Calculated properties

compound  symmetry  method  θ_D from elastic constants [K]
monoclinic PtTe5  P2/m, no. 10  PBEsol  187.7
K2PdF3Cl  Amm2  PBEsol  223.5
tetragonal RuNiIr  I4mm, no. 107  PBEsol  467.7
tetragonal VW3  P4/mmm, no. 123  HSE06  376.5
tetragonal TaNb2Si2  P4/mbm, no. 127  HSE06  501.3
trigonal Ba2SeH2  P-3m1, no. 164  BEEF-vdW  225.9
rhombohedral MoAu3  R-3m, no. 166  PBEsol  174.3
orthorhombic Pd5Al3  Cmmm, no. 65  PBEsol  339.7
B2CS  I-42d  PBEsol  1325
InSc2Al2N5  Imm2  PET-OMAD-S (machine-learned potential)  533.3
tetragonal Hf2TaAl  P4/mmm, no. 123  PBEsol  264.2
orthorhombic Ta2WMoN4  Pmm2, no. 25  PBEsol  560.9